Simulation summary

TaCrMn in Imma was studied in WC, where its theoretical band gap equals 0.00 eV.

Sr₂MgGa₇ in C222 was studied in PET-MAD-S 1.6 (machine-learned potential), where its shear modulus (Hill average) equals 33.25 GPa, its Young's modulus (Hill average) equals 81.31 GPa, its highest zone-centre vibration of the computed cell equals 262.8 cm⁻¹, its Poisson's ratio (Hill average) equals 0.223, its longitudinal speed of sound in a polycrystal equals 4.169 km/s and its transverse speed of sound in a polycrystal equals 2.490 km/s.

CsRbAu₂O₄ in Amm2 (external pressure of 3 GPa) was studied in DD-r2SCANH, where its theoretical band gap equals 4.56 eV.

Ba₂Sb₃AsBi₂ in P1 was studied in vdW-DF-cx (remark: doubtful: it includes the strain energy of another functional's geometry), where its energy of mixing from BaAs2Bi and BaSb2Bi in the C2/m structure equals 4.918 meV/atom.

Ti₃C₂ in P-3m1 was studied in PBEsol, where its volume equals 11.8 Å³ per atom.

Within r²SCAN, Nb2GaC MAX phase in P63/mmc (+2.4% biaxial strain in the (11-20) plane, other dimensions held) is found to have a density of states within about 0.2 eV of the Fermi level of 0.442 states/eV per atom, an energy relative to the unstrained cell of 21.66 meV/atom and a mean in-plane stress, positive in tension of 9.429 GPa.

In₂SnGeBi₂ in Pm was studied in PBEsol, where its volume equals 26.4 Å³ per atom.

La₂AgAu₃Si₄ in C222 was studied in PBEsol, where its density of states within about 0.4 eV of the Fermi level equals 0.261 states/eV per atom, its shear modulus (Hill average) equals 60.23 GPa, its Young's modulus (Hill average) equals 154.6 GPa, its highest zone-centre vibration of the computed cell equals 423.7 cm⁻¹, its energy of mixing from LaAg2Si2 and LaAu2Si2 in the I4/mmm structure equals -5.795 meV/atom and its Poisson's ratio (Hill average) equals 0.284.

Within r²SCAN, TiNbRu₃Ga in Amm2 (+1.5% [001] uniaxial strain) is found to have a longest distance from Nb to its first shell of neighbours of 3.164 Å and a mean transverse strain of -0.443 %.

Within HSE03, HgLaScCd in F-43m is found to have a density of states within about 0.2 eV of the Fermi level of 0.906 states/eV per atom, a mean Fermi velocity of 3.471 10⁵ m/s, a shear modulus (Hill average) of 24.32 GPa, a Young's modulus (Hill average) of 64.36 GPa, an elastic constant C11 of 82.99 GPa and an elastic constant C12 of 49.42 GPa.

Within MACE-MPA-0 (machine-learned potential), NaSc₂BiO₆ in R3 is found to have a volume of 13.2 Å³ per atom.

Within HSE06, Zr₂TaNbO₈F₂ in P2 is found to have a mean distance from Nb to its 5 nearest neighbours of 1.932 Å and a mean distance from Ta to its 5 nearest neighbours of 1.939 Å.

TiTa₂Sb in Ama2 was studied in mBEEF (remark: doubtful: the average over energy may be far from the value at the Fermi level itself, and can even change the other way), where its density of states within about 0.2 eV of the Fermi level equals 1.029 states/eV per atom.

Within WC, LiSrZnF6 in P312 (+1.5% biaxial strain in the (0001) plane) (remark: without LO-TO splitting) is found to have a highest zone-center phonon frequency of 440 cm⁻¹.

Within optB86b-vdW+SOC, VSnS2Se2 in P-3m1 (-2% biaxial strain in the (0001) plane) is found to have a net magnetic moment of 0.17 μB per atom.

Within PBEsol, CuRhPt₂Al₄ in P4mm is found to have a formation energy of -0.80 eV per atom.